Simulation summary

crystal; symmetry; case; method; remark; hydrostatic strain-induced shift in formation energy for charge state q = -1 at ΔV/V = -1.5%, with E_F at the valence band maximum [meV]; hydrostatic strain-induced shift in formation energy for charge state q = -1 at ΔV/V = +1.5%, with E_F at the valence band maximum [meV]; formation energy at -2% (001) biaxial strain relative to the unstrained crystal, charge state -1, Fermi level at the valence band maximum [meV]; formation energy at +2% (001) biaxial strain relative to the unstrained crystal, charge state -1, Fermi level at the valence band maximum [meV]; change in defect formation energy at -1% strain under uniaxial stress along [100], charge state -1, Fermi level at the VBM [meV]; change in defect formation energy at +1% strain under uniaxial stress along [100], charge state -1, Fermi level at the VBM [meV]
monoclinic hafnium oxide; No. 14; W-Ba pair (W(Hf)–Ba(Hf)), ground-state configuration in each charge state; HSE06; "the supercell may bias an open shell's anisotropy; not checked against measurements"; 390; -384; 526; -552; 135; -149